Simulation summary

amorphous TiO2 with 4.1 OH per nm², reaction HfI4 → HfI3* + I*, 1.46 nm² cell by r2SCAN+rVV10 (remark: one patch of a glass that a learned potential made) -> Hf-O distance at the transition state (a bond that the reaction forms) 2.04 Å, I-Ti distance at the transition state (a bond that the reaction forms) 2.74 Å, Hf-I distance at the transition state (a bond that the reaction breaks) 3.89 Å, lower bound on the transition state's imaginary frequency 21 cm-1